Simulation summary

Zr3CoNiPdAl3 (P-6); r2SCAN meta-GGA; mean Bader basin volume V_Bader of Zr 14.3 Å3; mean Bader basin volume V_Bader of Co 20.2 Å3; mean Bader basin volume V_Bader of Ni 24.4 Å3; mean Bader basin volume V_Bader of Pd 25.6 Å3; mean Bader basin volume V_Bader of Al 11.4 Å3
Ti3MoZn2 (P4/mmm); r2SCAN meta-GGA; magnitude of C_Q(Zn) 3.57 MHz; position of the highest-frequency peak in the zinc NQR spectrum 1.01 MHz
K3NpSe4 (P2/c); r2SCAN+rVV10; largest spin magnetic moment in an atom-centered sphere 2.66 μB
Ca2AgGaN (P21/m); r2SCAN meta-GGA; volume-normalized absorption cross section of a small nanosphere in water (400–700 nm) 32 μm²/μm³; volume-normalized absorption cross section of a small nanosphere in water (700–1350 nm) 6.9 μm²/μm³
KNaRuO4 (P21/m); r2SCAN meta-GGA; ΔE_hull 74 meV/atom; atomization energy per atom 4.21 eV atom⁻¹; ρ_calc 3.14 g/cm3
Sc3ZrIn (C2/m); r2SCAN meta-GGA; magnitude of C_Q(In) 186 MHz; position of the highest-frequency peak in the indium NQR spectrum 30.4 MHz
Ce3Ni13B2 (P6/mmm); r2SCAN meta-GGA; mean Bader basin volume V_Bader of Ce 17.9 Å3; mean Bader basin volume V_Bader of Ni 12.3 Å3; mean Bader basin volume V_Bader of B 7.6 Å3
Hf5Al11 (P4mm); r2SCAN meta-GGA; Fermi-level DOS including spin-orbit effects 0.32 per eV per atom; cohesive energy with SOC 4.77 eV atom⁻¹
Pd4Cu5Ge (P-1); r2SCAN meta-GGA; EFG tensor eigenvalue V_zz for Ge 8.75 ×10²¹ V/m²; asymmetry parameter η of the Ge EFG tensor 0.18; magnitude of C_Q(Ge) 41.5 MHz; position of the highest-frequency peak in the germanium NQR spectrum 6.89 MHz
OsSe2 (C2/m); r2SCAN+rVV10; effective mass of electrons at an angle of 21° to [10−1] 0.75 m0; electron mass parallel to the b-axis 0.79 m0; effective mass of electrons at an angle of 20° to [101] 5.1 m0
Sc5TiN6 (C2/m); r2SCAN meta-GGA; real part of the dielectric function at 633 nm 6.1; ε_2 at 633 nm 0.60
RbHg2MnCl8 (P-1); r2SCAN+U+rVV10; effective mass of holes at an angle of 15° to [110] 3.5 m0; hole effective mass at 19° from the normal to the ab plane 7.4 m0; effective mass of holes at an angle of 18° to [1−10] 24 m0